crystal, symmetry, theory, remark, result
gold scandium sulfide AuScS2, #160, DFT (r2SCAN), -, electron density of states mass 1.3 m_e; effective density of conduction states at 300 K 3.8e+19 per cm³; distance to the next conduction band 2.05 eV; hole mass 0.60 m_e; hole density of states mass 1.0 m_e; effective density of valence states at 300 K 2.5e+19 per cm³
lanthanum palladium chromium oxide LaPdCrO6, #163, r²SCAN + spin-orbit coupling, -, "orbital moments (spins along c, Pd) -0.003 μB; orbital moments (spins along c, Cr) -0.016 μB; orbital moments (spins along [1 −1 0], Pd) 0.003 μB; orbital moments (spins along [1 −1 0], Cr) -0.036 μB"
GaNb4Te6Se2, Imm2, r²SCAN+rVV10, -, energy above hull 0.0 meV/atom; cohesive energy 4.56 eV/atom; density 6.70 g/cm³; formation energy with spin-orbit coupling -0.667 eV/atom
C9H7Cl2NO, #2, r²SCAN+rVV10, -, energy above hull 233 meV/atom; cohesive energy 5.02 eV/atom; density 1.69 g/cm³
orthorhombic Mo2NiB2, -, DFT (r2SCAN), -, states at the Fermi level 0.35 per eV per atom
Sc3PdAl3Si2, P-62m, DFT (r2SCAN), "metallic, and in good metals electrons carry most of the heat", electronic thermal conductivity by Wiedemann Franz at 300 K 18 W/(m K); bulk over shear modulus 1.48; longitudinal sound speed 7.30 km/s; transverse sound speed 4.35 km/s; mean sound speed 4.81 km/s; Debye temperature 557 K; minimum lattice thermal conductivity 1.3 W/(m K)
barium strontium germanide BaSr2Ge4, #71, DFT (r2SCAN), -, interband ε2 (0.5 eV) 18; interband ε2 (0.75 eV) 21; interband ε2 (1 eV) 13; interband ε2 (1.25 eV) 9.4; interband ε2 (1.5 eV) 7.0; interband ε2 (2 eV) 8.6
aluminum vanadium molybdenum oxide AlVMoO7, #62, r²SCAN shifted to the HSE06 gap, -, onset of direct absorption at 1 per μm 4.08 eV; computed onset above band gap 0.22 eV; onset of direct absorption at 10 per μm 4.42 eV; direct absorption at 589 nm 0.00 per μm; efficiency of an ideal solar cell 0.5 μm thick by direct absorption 0.0 %
zirconium vanadium selenide ZrVSe4, #12, r²SCAN+rVV10, -, energy of formation -1.15 eV/atom
Sc6Se2S3, #12, DFT (r2SCAN), "metallic, and in good metals electrons carry most of the heat", bulk over shear modulus 1.93; longitudinal sound speed 6.05 km/s; transverse sound speed 3.34 km/s; mean sound speed 3.73 km/s; Debye temperature 410 K; minimum lattice thermal conductivity 0.97 W/(m K)
Nb2RuAl3, P63/mmc, DFT (r2SCAN), "metallic, and in good metals electrons carry most of the heat", electronic thermal conductivity by Wiedemann Franz at 300 K 16 W/(m K); bulk over shear modulus 1.81; longitudinal sound speed 6.87 km/s; transverse sound speed 3.88 km/s; mean sound speed 4.31 km/s; Debye temperature 516 K; minimum lattice thermal conductivity 1.3 W/(m K)
lanthanum iridium oxide La4IrO7, #12, DFT (r2SCAN), -, site moments (Ir) 0.17 μB
CaIn6Te10, C2, r²SCAN+rVV10, -, electron density of states mass 1.1 m_e; effective density of conduction states at 300 K 3e+19 per cm³; distance to the next conduction band 0.11 eV; hole mass 0.96 m_e; hole density of states mass 1.1 m_e; effective density of valence states at 300 K 3e+19 per cm³
intermetallic Ca4LaAg5, #123, DFT (r2SCAN), -, nearest neighbours (Ca–Ag) 3.19 Å; nearest neighbours (La–Ag) 3.27 Å
HfMn2Al10, Cmcm, DFT (r2SCAN), -, energy of formation -0.22 eV/atom
Ba3PBr2, #70, r²SCAN+rVV10, -, "electrons per atom (filled shells, Ba 5p) 5.9; band centre from the Fermi level (filled shells, Ba 5p) -14.75 eV; electrons per atom (filled shells, P 3p) 5.0; band centre from the Fermi level (filled shells, P 3p) -2.30 eV; electrons per atom (filled shells, Br 4p) 5.8; band centre from the Fermi level (filled shells, Br 4p) -6.20 eV"